First-principles data

Task: estimate the r²SCAN ΔSCF result for an O atom (of a hydroxyl; neighbours Ga at 1.83 Å (which has 4 O), Ga at 1.94 Å (4 O); H at 1.006 Å; 1.01 Å from the defect) at interstitial H (charge +1; as a hydroxyl; nearest metals Ga at 2.3 Å, Ga at 2.4 Å, Ga at 2.4 Å, Ga at 2.5 Å and Ga at 2.9 Å) in Ga2O3 in the amorphous state (remark: a learned potential made the glass; without the cell's charged background, about 0.2 eV higher per unit of positive charge).
Answer: core-level O 1s binding-energy shift (relative to its element's mean in the defect-free film) 1.14 eV

Task: estimate the RPBE ΔSCF on r²SCAN+rVV10 geometries result for an O atom (in C6H5CoO; bonded to C, and to Ni of the surface) of the adsorbed product of the step CoCp(CO)2 → Co(C5H5)(CO)* + CO* on bare Ni(111) (coverage 1.20 per nm²) (remark: not checked against measurements; the product may have lower forms).
Answer: core-level O 1s binding-energy shift (relative to O bonded to C in gaseous CoCp(CO)2, after adding the adsorbate-free surface's work function) -3.12 eV

Q: What does LAK ΔSCF on r²SCAN geometries give for an O atom (neighbours Zn at 1.94 Å (which has 4 O), Zn at 2.03 Å (4 O), Zn at 2.11 Å (4 O), In at 2.13 Å (6 O); 3.46 Å from the defect) at an O vacancy (charge +2; the missing O was bonded to 2 In and 2 Zn; nearest metals Zn at 2.1 Å, In at 2.2 Å, In at 2.3 Å, Zn at 2.5 Å and Ga at 2.7 Å) in amorphous InGaZnO4 (cooled at 3 K/ps) (remark: not checked against measurements; a learned potential made the glass; includes a lasting rearrangement of the glass; without the cell's charged background, about 0.2 eV higher per unit of positive charge)?
A: The core-level O 1s binding-energy shift (relative to its element's mean in the defect-free film) is -0.26 eV.

Q: What does r²SCAN ΔSCF give for the O atom (of those within 4 Å) whose 1s level changes most at an O vacancy holding one H (charge -1; with two electrons trapped on metals) in amorphous In-Ga-O with In:Ga = 2:1 (remark: not checked against measurements; a learned potential made the glass; without the cell's charged background, about 0.2 eV higher per unit of positive charge; most sites may ionize in a larger cell; some sites aren't minima in HSE06; some sites include a lasting rearrangement of the glass; most sites are probably less stable than at charge +1)?
A: The core-level O 1s binding-energy shift (relative to its element's mean in the defect-free film, mean over the 5 sites where it's bonded to 1 In and 2 Ga) is 0.03 eV.

Task: estimate the LAK ΔSCF on r²SCAN geometries result for an O atom (neighbours Ga at 1.83 Å (which has 4 O), Zn at 1.92 Å (4 O), In at 2.09 Å (6 O)) in amorphous 2:3:1 indium-gallium-zinc oxide (pristine structure from quench run 7) (remark: not checked against measurements; a learned potential made the glass).
Answer: core-level O 1s binding-energy shift (relative to its element's mean in the defect-free film) -0.09 eV

Task: estimate the HSE06 ΔSCF on r²SCAN geometries result for the O atom (of those within 4 Å) whose 1s level changes most at an O vacancy holding one H (charge -1; with two electrons trapped on metals) in amorphous Ga-Zn oxide (Ga:Zn = 1:1) (remark: not checked against measurements; a learned potential made the glass; without the cell's charged background, about 0.2 eV higher per unit of positive charge; some sites may ionize in a larger cell; some sites aren't minima in HSE06; some sites include a lasting rearrangement of the glass).
Answer: core-level O 1s binding-energy shift (relative to its element's mean in the defect-free film, mean over the 7 sites where it's bonded to 1 Ga and 2 Zn) -0.55 eV

Task: estimate the r²SCAN ΔSCF on r²SCAN+rVV10 geometries result for an O atom (in O2; bonded to O, and to Si of the surface) of reacted O3 (split into H2NO (with NH2 from the slab, with no bond to the surface) and O2 (on Si)) on (101) face of alpha-cristobalite (SiO2) bearing 4.9 NH2 groups per square nanometer (coverage = 0.61/nm2) (remark: not checked against measurements; one of several forms of this termination; the surface is metastable, as it has a lower form; other products may be lower).
Answer: core-level O 1s binding-energy shift (relative to O bonded to O in gaseous O3) -4.60 eV, initial-state part of the O 1s shift (relative to O bonded to O in gaseous O3) -2.75 eV and final-state (screening) part of the O 1s shift (relative to O bonded to O in gaseous O3) -1.85 eV

Q: What does PBEsol ΔSCF on HSE06 geometries give for an O atom (bonded to 2 Si at 1.59 to 1.66 Å with an angle of 167°; 2.6 Å from the defect's centre; 0.3 Å into the amorphous Si2N2O from the interface) at an O vacancy (charge 0; 0.1 Å into the Si from the interface) in a stack of Si2N2O/Si(001) interface (remark: atoms' shifts narrowly missed their lab check; one small model of the interface)?
A: The core-level O 1s binding-energy shift (relative to the same atom without the defect) is -0.22 eV, the initial-state part of the O 1s shift (relative to the same atom without the defect) is -0.09 eV and the final-state (screening) part of the O 1s shift (relative to the same atom without the defect) is -0.13 eV.

Task: estimate the HSE06 ΔSCF on r²SCAN geometries result for the Ga-vacancy pair (Ga_{Mg}–V_{Mg}) in MgO (Fm-3m) (charge -1, atom: O with 5 Mg at 1.98 to 2.05 Å, 2.2 Å from the defect) (remark: such values missed their lab check).
Answer: core-level O 1s binding-energy shift (relative to the perfect crystal) -1.12 eV

Q: What does r²SCAN ΔSCF give for the La-Si pair (La_{Hf}–Si_{Hf}) in zircon-type HfSiO4 (charge -1, atom: O with 2 Si at 1.66 to 1.77 Å and 1 La at 2.50 Å, 1.8 Å from the defect) (remark: such values missed their lab check)?
A: The core-level O 1s binding-energy shift (relative to the perfect crystal) is 0.36 eV, the initial-state part of the O 1s shift (relative to the perfect crystal) is 0.23 eV and the final-state (screening) part of the O 1s shift (relative to the perfect crystal) is 0.13 eV.

Task: estimate the r²SCAN ΔSCF result for an O atom (bonded to 2 Si at 1.63 Å and 1 La at 2.71 Å; bonded to the added La; 4.5 Å into the amorphous SiO2 from the electrode's outer plane) at La on Si's site (3.0 Å into the amorphous SiO2 from the electrode's outer plane) in a stack of W(110)/a-SiO2/W(110) (+1.8 O/nm²) (remark: atoms' shifts narrowly missed their lab check; one small model of the interface; the stack has a lower, rebuilt form; includes a wider rearrangement of the stack; atoms move off their sites; the shift's zero is unsure by a few tenths of an eV).
Answer: core-level O 1s binding-energy shift (relative to the mean line 3 to 5.5 Å from the metal in the amorphous SiO2 without the defect) 0.88 eV

Task: estimate the HSE06 ΔSCF on r²SCAN+rVV10 geometries result for an O atom (in C2H6InO; bonded to C and In; accepting an H bond from O) of the adsorbed product of the step O-InMe2* + H2O2 → O-InMe(OMe)* + H2O (earlier: InMe3 binds at O-H and loses Me as CH4) on hydroxylated (111)-oriented slab of bixbyite In2O3 with 3.4 bridged OH groups per nm² (coverage = 0.56/nm2) (remark: not checked against measurements; the product may have lower forms).
Answer: core-level O 1s binding-energy shift (relative to O bonded to H and O in gaseous H2O2) -5.58 eV